First-principles data

B2GP-PLYP-D3(BJ)//ωB97X-D3(BJ) predicts that MoCl2(CO)⁻ formation from gaseous MoCl2(CO)2 by electron-induced dipolar dissociation with loss of CO⁺ (remark: not checked against measurements) has a thermochemical threshold energy at 0 K of 13.51 eV.

harmonic transition-state theory on rev-vdW-DF2 predicts that the dissociation of adsorbed CH2CO into adsorbed CH2C and O on Ru(10-11) (remark: this method missed its lab check on barriers) has a log10 of the forward rate constant in s⁻¹ (200 °C) of 5.1, a log10 of the forward rate constant in s⁻¹ (300 °C) of 6.6, a log10 of the forward rate constant in s⁻¹ (400 °C) of 7.6, a log10 of the backward rate constant in s⁻¹ (300 °C, per site at unit coverages) of -1.8 and a log10 of the reaction probability per collision from the gas (300 °C) of 0.0.